TiN(111) with a full monolayer of NH in the next-layer N positions, reaction N-H* + ZrCp(NMe2)3 → N-Zr(C5H5)(NMe2)2* + HNMe2 (first ligand exchange), 0.93 nm² simulation cell by r²SCAN+rVV10 (remark: not checked against measurements; includes a rearrangement after desorption) -> desorption energy of the gaseous product -0.95 eV
β-Si3N4(0001) with 6.0 NH2 and 6.0 NH per nm², etch step (*N)SiF3 + CHF3(g) → *N(CHF2) + SiF4(g) (CHF3 breaking the last Si-N back bond; once the site has reacted with 2 HF), 1.50 nm² cell by r²SCAN+rVV10 (remark: not checked against measurements; a better way to the gas may need less) -> desorption energy of the gaseous product 0.42 eV
m-WO3(001), clean surface, etch step *OH + *OH → *O + H2O(g) (H2O forming from OH and a neighbouring OH; once the site has reacted with 2 HBr), in-plane supercell area: 1.08 nm2 by HSE06-D3(BJ)//r²SCAN+rVV10 (remark: not checked against measurements) -> desorption energy of the gaseous product 0.63 eV
Si0.5Ge0.5(100), with OH on each dimer's Si and H on its Ge, on alternate sides of the row, etch step (*GeH)(*Si)2Si(OH) + HF(g) + H2O(g) → (*GeH)(*Si)SiF(OH) + *SiH + H2O(g) (HF breaking the Si-Si back bond, with H2O as the proton's relay), at the Si that starts bonded to O at 1.66, Si at 2.35, Si at 2.36 and Ge at 2.47 Å, whose 2.35 Å bond breaks, 1.22 nm² cell by r²SCAN+rVV10 (remark: not checked against measurements; a better way to the gas may need less; one random arrangement of the alloy; other bonds change too) -> desorption energy of the gaseous product 0.48 eV